First-principles data

crystal; system; theory; remark; Bader charge of the In atom [e]; total Bader charge of the ligands [e]; outward displacement of the In atom [Å]; length of the In atom's shortest bond to the surface [Å]; number of the In atom's remaining bonds to the surface
fluorine-terminated bixbyite-type In2O3(111) with a F surface density of 3.4 nm⁻²; top In atom (originally bonded to 3 O and 3 F) carrying 2 CH3 (the surface has 2 F fewer), 1.78 nm² surface cell; r²SCAN+rVV10; a state may be metastable; 1.46; -0.70; 2.82; 2.18; 2